{"compound": "wurtzite BP", "system": "-1.2% (112̄0) biaxial strain", "method": "SevenNet-0 (machine-learned potential)", "energy difference ΔE with respect to the unstrained lattice [meV atom⁻¹]": 2.906, "average in-plane stress (tensile positive) [GPa]": -3.276}
{"compound": "PtS", "space_group": "P42/mmc", "system": "-2.25% uniaxial strain along [001]", "method": "GFN1-xTB (tight binding)", "remark": "doubtful: it relaxed to a cell whose proportions differ from the given one's by over 8%", "energy difference ΔE with respect to the unstrained lattice [meV atom⁻¹]": 2.401, "uniaxial stress (tension positive) [GPa]": -1.873}
{"compound": "3C-SiC", "space_group": "F4̄3m", "system": "under biaxial strain of -3.6% in the (001) plane, other dimensions fixed", "method": "MEAM (force field)", "energy difference ΔE with respect to the unstrained lattice [meV atom⁻¹]": 49.03, "average in-plane stress (tensile positive) [GPa]": -22.66}
{"compound": "hexagonal GaN", "system": "uniaxial strain ∥ [0001]: -2%", "method": "Stillinger-Weber (force field)", "energy difference ΔE with respect to the unstrained lattice [meV atom⁻¹]": 4.404, "uniaxial stress (tension positive) [GPa]": -6.080}
{"compound": "delafossite CuAlO₂", "space_group": "R3̄m", "system": "uniaxial strain ∥ [112̄0]: +0.75%", "method": "PET-OMAD-S (machine-learned potential)", "energy difference ΔE with respect to the unstrained lattice [meV atom⁻¹]": 0.444, "uniaxial stress (tension positive) [GPa]": 1.902}
{"compound": "hexagonal LiO", "system": "+3% (112̄0) biaxial strain", "method": "DFT-PBEsol", "energy difference ΔE with respect to the unstrained lattice [meV atom⁻¹]": 6.184, "average in-plane stress (tensile positive) [GPa]": 4.447}
{"compound": "nickeline (NiAs)", "system": "under biaxial strain of +2% in the (112̄0) plane, other dimensions fixed", "method": "PET-OMat-S (machine-learned potential)", "energy difference ΔE with respect to the unstrained lattice [meV atom⁻¹]": 9.510, "average in-plane stress (tensile positive) [GPa]": 4.991}
{"compound": "GeSiC2", "space_group": "P-6m2", "system": "+1.5% shear strain between [11-20] and [0001]", "method": "PBE+D3", "energy difference ΔE with respect to the unstrained lattice [meV atom⁻¹]": 0.056, "shear stress τ [GPa]": 0.077}
{"compound": "ordered Si₀.₅Ge₀.₂₅Sn₀.₂₅", "space_group": "P4̄m2", "system": "+2% (001) biaxial strain", "method": "DFT (LDA)", "energy difference ΔE with respect to the unstrained lattice [meV atom⁻¹]": 7.030, "average in-plane stress (tensile positive) [GPa]": 2.323}
{"compound": "alpha-MgH₂", "space_group": "P4₂/mnm", "system": "sheared by +6.75% between the [001] and [100] axes", "method": "WC", "energy difference ΔE with respect to the unstrained lattice [meV atom⁻¹]": 5.205, "shear stress τ [GPa]": 2.451}
{"compound": "LaAuGe", "space_group": "P63mc", "system": "-1.5% biaxial strain in the (0001) plane", "method": "DFT-PBE", "energy difference ΔE with respect to the unstrained lattice [meV atom⁻¹]": 5.667, "average in-plane stress (tensile positive) [GPa]": -2.264}
{"compound": "zincblende ZnO", "system": "+0.75% (001) biaxial strain", "method": "rigid-ion Morse (force field)", "energy difference ΔE with respect to the unstrained lattice [meV atom⁻¹]": 0.315, "average in-plane stress (tensile positive) [GPa]": 0.566}
{"compound": "ordered Sc₀.₅Al₀.₅N", "space_group": "R3̄m", "system": "-0.8% (0001) biaxial strain", "method": "SevenNet-l3i5 (machine-learned potential)", "energy difference ΔE with respect to the unstrained lattice [meV atom⁻¹]": 1.908, "average in-plane stress (tensile positive) [GPa]": -3.880}
{"compound": "cubic InP", "space_group": "F4̄3m", "system": "uniaxial [111] strain of -1.5%, laterally clamped", "method": "PET-MAD-S 1.6 (machine-learned potential)", "energy difference ΔE with respect to the unstrained lattice [meV atom⁻¹]": 2.122, "uniaxial stress (tension positive) [GPa]": -1.796}
{"compound": "W", "space_group": "Im-3m", "system": "-1% biaxial strain in the (001) plane", "method": "PET-OMAD-S (machine-learned potential)", "energy difference ΔE with respect to the unstrained lattice [meV atom⁻¹]": 4.358, "average in-plane stress (tensile positive) [GPa]": -4.481}
{"compound": "fluorite-type PtAl₂", "space_group": "Fm3̄m", "system": "+4.5% (110) biaxial strain", "method": "DFT-PBEsol", "remark": "doubtful", "energy difference ΔE with respect to the unstrained lattice [meV atom⁻¹]": 27.73}
{"compound": "cubic ReO₃", "system": "+1.2% (001) biaxial strain", "method": "PET-OMat-S (machine-learned potential)", "energy difference ΔE with respect to the unstrained lattice [meV atom⁻¹]": 7.375, "average in-plane stress (tensile positive) [GPa]": 7.038}
{"compound": "InTe", "space_group": "Fm3̄m", "system": "-3% (111) biaxial strain", "method": "DFT-PBEsol", "remark": "doubtful", "energy difference ΔE with respect to the unstrained lattice [meV atom⁻¹]": 10.95}
{"compound": "zincblende ZnSe", "space_group": "F4̄3m", "system": "uniaxial [001] strain of -2.4%, laterally clamped", "method": "DFT-r2SCAN", "energy difference ΔE with respect to the unstrained lattice [meV atom⁻¹]": 3.631, "uniaxial stress (tension positive) [GPa]": -2.224}
{"compound": "Na₂HgO₂", "space_group": "I4/mmm", "system": "-1.5% (001) biaxial strain", "method": "PET-OMat-S (machine-learned potential)", "energy difference ΔE with respect to the unstrained lattice [meV atom⁻¹]": 1.864, "average in-plane stress (tensile positive) [GPa]": -1.283}
{"compound": "rocksalt PbSe", "space_group": "Fm3̄m", "system": "-1.6% (001) biaxial strain", "method": "GFN1-xTB (tight binding)", "energy difference ΔE with respect to the unstrained lattice [meV atom⁻¹]": 12.50, "average in-plane stress (tensile positive) [GPa]": -5.021}
{"compound": "rock-salt CaSe", "space_group": "Fm-3m", "system": "+3% uniaxial strain along [001]", "method": "DFT-PBE", "energy difference ΔE with respect to the unstrained lattice [meV atom⁻¹]": 6.495, "uniaxial stress (tension positive) [GPa]": 2.492}
{"compound": "cubic LaH₂", "system": "-1% (001) biaxial strain", "method": "PET-MAD-S 1.6 (machine-learned potential)", "energy difference ΔE with respect to the unstrained lattice [meV atom⁻¹]": 0.933, "average in-plane stress (tensile positive) [GPa]": -0.938}
{"compound": "fluorite-type PtGa2", "space_group": "Fm-3m", "system": "+2% biaxial strain in the (110) plane", "method": "DFT-PBE", "remark": "doubtful", "energy difference ΔE with respect to the unstrained lattice [meV atom⁻¹]": 6.201}
{"compound": "ordered ZnSe₀.₅Te₀.₅", "space_group": "P4̄m2", "system": "-1.2% (001) biaxial strain", "method": "DFT-PBE", "energy difference ΔE with respect to the unstrained lattice [meV atom⁻¹]": 1.675, "average in-plane stress (tensile positive) [GPa]": -0.844}
{"compound": "Sc₂InN₃", "space_group": "I4/mmm", "system": "uniaxial strain ∥ [001]: +2.4%", "method": "PET-OMAD-S (machine-learned potential)", "energy difference ΔE with respect to the unstrained lattice [meV atom⁻¹]": 4.555, "uniaxial stress (tension positive) [GPa]": 5.072}
{"compound": "wurtzite GeC", "space_group": "P63mc", "system": "+1% biaxial strain in the (0001) plane", "method": "DFT-PBEsol", "energy difference ΔE with respect to the unstrained lattice [meV atom⁻¹]": 3.163, "average in-plane stress (tensile positive) [GPa]": 4.810}
{"compound": "zincblende GaAs", "space_group": "F4̄3m", "system": "+1.2% (001) biaxial strain", "method": "GFN1-xTB (tight binding)", "energy difference ΔE with respect to the unstrained lattice [meV atom⁻¹]": 1.657, "average in-plane stress (tensile positive) [GPa]": 0.937}
{"compound": "hexagonal diamond Si", "system": "uniaxial strain ∥ [112̄0]: +1.6%", "method": "rSCAN", "energy difference ΔE with respect to the unstrained lattice [meV atom⁻¹]": 2.848, "uniaxial stress (tension positive) [GPa]": 2.826}
{"compound": "B2 RuGa", "space_group": "Pm-3m", "system": "+2% biaxial strain in the (110) plane, other dimensions held", "method": "PET-MAD-S 1.6 (machine-learned potential)", "energy difference ΔE with respect to the unstrained lattice [meV atom⁻¹]": 13.41, "average in-plane stress (tensile positive) [GPa]": 7.596}
{"compound": "ordered Si₀.₅Ge₀.₅", "space_group": "P3̄m1", "system": "uniaxial [0001] strain of +3.6%, laterally clamped", "method": "DFT-r2SCAN", "energy difference ΔE with respect to the unstrained lattice [meV atom⁻¹]": 16.12, "uniaxial stress (tension positive) [GPa]": 6.623}
{"compound": "wurtzite AlN", "space_group": "P63mc", "system": "+0.75% uniaxial strain along [11-20]", "method": "PBE+D3", "energy difference ΔE with respect to the unstrained lattice [meV atom⁻¹]": 0.594, "uniaxial stress (tension positive) [GPa]": 2.414}